DFT results

Crystal  Theory  d_reactant(C-Cl), leaving ligand [Å]  Wiberg-Mayer bond order to the leaving group (total)  Relaxed force constant of the bond that breaks [N/m]  Bader charge of the leaving ligand in the reactant [e]  ΔE_elec for dissociation into unrelaxed fragments [kJ mol⁻¹]
gas-phase reaction CH2Cl2 → CH2Cl + Cl  PBE0-D3(BJ)  1.763  1.01  303  -0.23  367